Crystal; Space group; Method; Result
NaPtPaSe3; Cmcm; DFT-r2SCAN; "hull distance 32 meV per atom; cohesive energy 4.73 eV per atom; density 7.93 g/cm3; E_form (SOC) -1.272 eV per atom"
Cs2RuCl5F; I4mm; r²SCAN+rVV10; "hull distance 11 meV per atom; cohesive energy 3.52 eV per atom; density 3.69 g/cm3"